Calculations on substitutional N neighboring substitutional C in Si (charge 0, spin 1/2, about C3v symmetry, nucleus: Si with 4 Si at 2.35 to 2.36 Å, 5.54 Å from the atom with the most spin, mean of 3 alike) with HSE (remark: sensitive to the k-mesh; rough, as it's sensitive to the k-mesh; the isotropic part lacks core polarization) yield an isotropic ²⁹Si hyperfine coupling a of -7.07 MHz and an axial ²⁹Si hyperfine coupling b (A∥ = a + 2b) of -1.89 MHz.